Computed values

compound & case & theory & remark & result \\
\hline
otherwise H-covered Si(111) & reaction CH3* + H* → CH4(g) (recombinative desorption) at two neighbouring top atoms (Si-CH3 and Si-H), 1.15 nm² cell & RPBE//r²SCAN+rVV10 & r2SCAN+rVV10 missed its lab check on barriers; a state with two lone dangling bonds may have a lower, spin-polarized form & reaction barrier 2.99 eV; reverse activation energy relative to the adsorbed products 1.22 eV \\
SiO$_2$(101) (α-cristobalite, 4.9 F/nm²) & etch step (*O)2SiF2 + FNO(g) → (*O)SiF3 + *ONO (FNO breaking the Si-O back bond; once the site has reacted with 1 HF), 1.63 nm² cell & HSE06-D3(BJ)//r²SCAN+rVV10 & r2SCAN+rVV10 missed its lab check on barriers; a lower path may exist & activation energy E$_a$ with respect to the adsorbed reactant state 0.69 eV; energy of the transition state with respect to the infinitely separated reactants 0.57 eV; reverse activation energy 0.62 eV; overall energy barrier (largest rise from any state to a later one) 0.69 eV \\